Simulation summary

Within GGA-PBE, NbMoN$_2$ (P3m1, #156) (under 8 GPa) is found to have a density of states N(E) averaged over approximately E$_F$ ± 0.2 eV of 0.622 states/eV per atom. Within GGA-PBEsol, SnAs$_2$S$_2$Te$_2$ (I$\bar{4}$m2, #119) is found to have a density of states N(E) averaged over approximately E$_F$ ± 0.2 eV of 0.604 states/eV per atom. Within r²SCAN, Ni$_4$Cd$_3$Ge$_3$ (P2/m, #10) is found to have a density of states N(E) averaged over approximately E$_F$ ± 0.2 eV of 0.329 states/eV per atom. Within GGA-PBE, Mg$_2$AuAg (Fm$\bar{3}$m, #225) ((111)-plane biaxial strain: +3%) is found to have a density of states N(E) averaged over approximately E$_F$ ± 0.2 eV of 0.288 states/eV per atom, an avg. Fermi velocity v$_F$ of 12.26 10⁵ m/s and a mean in-plane stress (negative in compression) of 4.032 GPa. Within DFT-LDA, InTiO$_3$ (Pm$\bar{3}$m, #221) is found to have a density of states N(E) averaged over approximately E$_F$ ± 0.2 eV of 0.273 states/eV per atom. Within GGA-PBEsol, SrPbRu2O6 (Amm2) is found to have a density of states N(E) averaged over approximately E$_F$ ± 0.2 eV of 0.552 states/eV per atom. GaAl$_3$S$_4$ (I$\bar{4}$2m, #121) (under 2.5 GPa) was studied in GGA-PBEsol, where its density of states N(E) averaged over approximately E$_F$ ± 0.2 eV equals 0.083 states/eV per atom. Within WC, PtTe (P6$_3$/mmc, #194) (under 1 GPa) is found to have a density of states N(E) averaged over approximately E$_F$ ± 0.2 eV of 0.534 states/eV per atom and an avg. Fermi velocity v$_F$ of 6.889 10⁵ m/s. VMoS$_2$Se$_2$ (P$\bar{6}$m2, #187) (under 4.5 GPa) was studied in DFT-LDA, where its density of states N(E) averaged over approximately E$_F$ ± 0.2 eV equals 0.540 states/eV per atom, its largest atomic spin magnetic moment equals 0.000 μ_B and its spin polarization near the Fermi level equals -6.34 %. Within DFT-LDA, body-centered tetragonal indium is found to have a density of states N(E) averaged over approximately E$_F$ ± 0.2 eV of 0.442 states/eV per atom and an avg. Fermi velocity v$_F$ of 15.06 10⁵ m/s. Within GGA-PBE, ruthenium monosilicide (RuSi) (P4/nmm, #129) is found to have a density of states N(E) averaged over approximately E$_F$ ± 0.2 eV of 0.498 states/eV per atom, an avg. Fermi velocity v$_F$ of 3.805 10⁵ m/s and a total-energy difference E − E_P213 of 158.7 meV/atom. HfTiC (R3m, #160) ((0001)-plane biaxial strain: +1%) was studied in DFT-LDA, where its density of states N(E) averaged over approximately E$_F$ ± 0.2 eV equals 0.607 states/eV per atom and its avg. Fermi velocity v$_F$ equals 3.168 10⁵ m/s.